At the r²SCAN+rVV10 level, an m-Hf₀.₅Zr₀.₅O₂ (1̄11) slab in vacuum (P21/c, 5 cation layers) (Hf and Zr in alternate planes, at +3% biaxial strain, bare) (remark: the same calculation in HSE06 missed its lab check; the k-mesh can miss a band edge) shows a bulk-referenced ionization potential (average of the two surfaces) of 7.03 eV.
According to one-shot HSE06 on r²SCAN+rVV10 orbitals and geometries, a free-standing (010) film of 6 cation layers cut from polar orthorhombic (Pca21) ZrO2 (polar axis c, with 3 H2O taken up on each face per 27 Å² cell) (remark: this method missed its lab check; some molecules are loosely bound and turn easily; sensitive to the arrangement of H; the k-mesh can miss a band edge) has a bulk-referenced ionization potential (average of the two surfaces) of 7.11 eV.
At the HSE06 on r²SCAN+rVV10 geometries level, an m-HfO₂ (010) slab in vacuum (P21/c, 6 cation layers) (2×1 cell, bare) (remark: not checked against measurements; the k-mesh can miss a band edge) shows a VBM depth below the mean vacuum level of the two faces of 9.12 eV, a mean of the top- and bottom-surface EAs of 3.59 eV and a computed E_g (counting any surface states) of 5.54 eV.